{"formula": "tetragonal TiPt8", "sg": "#139", "xc": "WC", "N(E) within ~0.2 eV of E_F [states/eV per atom]": 0.924}
{"formula": "orthorhombic Hf3TiIn", "sg": "#44", "case": "under uniaxial strain of +3% in the [100] direction, other dimensions fixed", "xc": "DFT-PBEsol", "N(E) within ~0.2 eV of E_F [states/eV per atom]": 1.016, "E(ε) − E(0) [meV/atom]": 7.961, "uniaxial stress (+ tensile, − compressive) [GPa]": 4.206}
{"formula": "LaZnAl", "sg": "Ima2", "xc": "DFT (r2SCAN)", "N(E) within ~0.2 eV of E_F [states/eV per atom]": 0.365, "orientationally averaged unscreened plasma frequency [eV]": 2.017, "ρ_0λ averaged over transport directions [10⁻¹⁶ Ω m²]": 45.70}
{"formula": "trigonal Ge2Si3C3", "sg": "#156", "case": "+4.5% shear deformation between [11-20] and [1-100]", "xc": "GFN1-xTB (tight binding)", "N(E) within ~0.2 eV of E_F [states/eV per atom]": 0.234, "E(ε) − E(0) [meV/atom]": 8.059, "τ_shear [GPa]": 3.933}
{"formula": "trigonal Ga2AlBSb4", "sg": "#156", "case": "+2% biaxial strain in (0001), no Poisson relaxation", "xc": "OFR2", "N(E) within ~0.2 eV of E_F [states/eV per atom]": 0.047, "E(ε) − E(0) [meV/atom]": 7.830, "direction-averaged in-plane stress σ_ip (positive for tension) [GPa]": 2.573}
{"formula": "hexagonal W (tungsten)", "sg": "#191", "xc": "DFT (LDA)", "N(E) within ~0.2 eV of E_F [states/eV per atom]": 1.283, "Fermi velocity averaged over the Fermi surface [10⁵ m/s]": 3.815}
{"formula": "tetragonal Y3Fe2Zn", "sg": "#123", "xc": "DFT (r2SCAN)", "N(E) within ~0.2 eV of E_F [states/eV per atom]": 0.946, "spin polarization near the Fermi level [%]": -27.23, "highest spin moment of any atom [μB]": 2.779}
{"formula": "Cu2Au2Ag", "sg": "C2/c", "case": "-0.75% biaxial strain in the (001) plane", "xc": "HSE03", "N(E) within ~0.2 eV of E_F [states/eV per atom]": 0.225, "E(ε) − E(0) [meV/atom]": 0.970, "direction-averaged in-plane stress σ_ip (positive for tension) [GPa]": -1.502}